At the ωB97M-V/SMD//B3LYP-D4 level, the transition state in the aqueous cleavage of the Zr-N bond of Zr(OH)3-NHZr(OH)3 (a cluster model of the oxidised surface of a nitride of Zr) by acid hydrolysis with H3O⁺ (3 further explicit waters, etchant at 1 mol/L, hydrolysis; at this point: Zr-N breaks) shows a Wiberg bond order between the central Zr and the leaving N of 0.04, an IAO atomic charge at the Zr centre of 1.79 e and an IAO atomic charge on the departing N atom of -0.95 e.